compound & system & functional & remark & kt2 (electromechanical coupling) [%] \\
\hline
wurtzite AlN with In on 8.33% of the cation sites and Gd on 8.33% of the cation sites & stress-free, one quasi-random Al40In4Gd4N48 cell & r2SCAN meta-GGA & the same calculation in r2SCAN+rVV10 missed its lab check & 6.3 \\
wurtzite Zn0.67Mg0.33O with Ge on 4.17% of the cation sites and compensating vacancies on 4.17% of the cation sites & stress-free, one quasi-random Zn28Mg16Ge2O48 cell & HSE06 hybrid DFT & not checked against measurements & 13.3 \\
wurtzite ZnS alloyed with Cd at 4.17% of the cation sites & fully relaxed Zn₄₆Cd₂S₄₈ supercell, one special quasi-random structure & r2SCAN+rVV10 & not checked against measurements & 0.4 \\
wurtzite GaN with Ca on 8.33% of the cation sites and Ti on 8.33% of the cation sites & (0001) film at 0% biaxial strain, one quasi-random Ga40Ca4Ti4N48 cell & DFT-LDA & not checked against measurements & 3.8 \\
wurtzite GaN with Li on 16.7% of the cation sites and Ta on 16.7% of the cation sites & stress-free, one quasi-random Ga32Li8Ta8N48 cell & r2SCAN+rVV10 & not checked against measurements; functionals disagree widely & 4.4 \\
In-substituted wurtzite Zn₀.₆₇Mg₀.₃₃O (cation-site fraction 4.17%) with compensating cation vacancies (cation-site fraction 2.08%) & fully relaxed Zn₂₉Mg₁₆In₂O₄₈ supercell, one special quasi-random structure & r2SCAN+rVV10 & not checked against measurements; functionals disagree widely & 19.4 \\
Sc-substituted wurtzite ZnO (cation-site fraction 12.5%) with compensating cation vacancies (cation-site fraction 6.25%) & fully relaxed Zn₃₉Sc₆O₄₈ supercell, one special quasi-random structure & r2SCAN meta-GGA & not checked against measurements & 14.4 \\
wurtzite ZnO with Ce on 2.08% of the cation sites and compensating vacancies on 2.08% of the cation sites & stress-free, one quasi-random Zn46CeO48 cell & DFT (PBEsol) & not checked against measurements & 7.3 \\